With rVV10, we obtain for Ti4S2Te3Se3 in Pm (remark: doubtful: the gap is so narrow that the bands may be crossed or inverted) a computed smallest direct gap of 0.091 eV.
With TASK, we obtain for KTaO2 in R3m a computed smallest direct gap of 2.219 eV.